- ZrSSe(Se-Zr-S)/PtSe₂ in AbC CbA stacking, ZrSSe on top and its atoms listed from the bottom, stacking listed bottom to top, anions in uppercase, layers strained to a common in-plane lattice constant: optB86b-vdW (remark: not checked against measurements) ΔV (top vacuum − bottom vacuum) -152.2 mV
- In-Ga-O in the amorphous phase (In:Ga at. ratio 2:1), O atom (bonded to 3 In and 1 Ga; to 2 In and 1 Ga without the defect; 2.51 Å from the defect) at interstitial H (charge -1; as H on metal; nearest metals In at 1.8 Å, In at 2.3 Å, Ga at 2.5 Å, In at 3.2 Å and Ga at 3.5 Å): HSE06 on r2SCAN geometries (remark: such values missed their lab check; a learned potential made the glass; usually not the lowest form at this charge) ¹⁷O C_Q 5.21 MHz
- reactant-side complex (gas-phase protolysis, MoO(CH₃O)₂Cl₂ + CH₃OH → MoO(CH₃O)₃Cl + HCl), singlet spin state: PW6B95-D3(BJ)//ωB97X-D3(BJ) (remark: not checked against measurements) ΔH_298 with respect to the isolated reactants -46.6 kJ/mol
- free-standing α-Al₂O₃ in the corundum structure (R-3c, (11-20) slab, thickness = 6 cation layers), Miller indices based on a 4.8 × 4.8 × 13.0 Å unit cell, replacement of 3 O with 2 N, 1 such per 36 Å² cell on each surface: r2SCAN+rVV10 (remark: not checked against measurements) average cation Bader charge in cation layer 1 from the surface (averaged over both surfaces) 2.45 e, average cation Bader charge in cation layer 2 from the surface (averaged over both surfaces) 2.51 e, average cation Bader charge in cation layer 3 from the surface (averaged over both surfaces) 2.52 e